{"formula": "orthorhombic TaAu5(010) surface", "sg": "Amm2, No. 38", "case": "thickness t = 4.2 Å", "xc": "DFT-HSE06", "work function Φ [eV]": 4.8}
{"formula": "Ga6Te5Se", "case": "germanium atom occupying a gallium lattice site (site 2 of 6) in a sheet, 1/18 substitution", "xc": "DFT (LDA)", "remark": "doubtful", "work function Φ [eV]": 4.3}
{"formula": "tetragonal Cr2FeRhN", "sg": "P4/mmm, No. 123", "case": "neutral chromium vacancy defect, 30-atom supercell, elemental reference states", "xc": "DFT-r2SCAN", "remark": "doubtful", "defect formation enthalpy ΔH_f [eV]": 1.3}
{"formula": "orthorhombic V2FePt5", "sg": "Cmmm, No. 65", "xc": "MACE-MPA-0 (machine-learned potential)", "bulk modulus [GPa]": 245}